crystal & symmetry & theory & remark & ω$_{max}$(Γ) [cm-1] \\
\hline
InGa3Al2N6 & P3m1 & PET-OMat-S (machine-learned potential) & without LO-TO splitting & 768 \\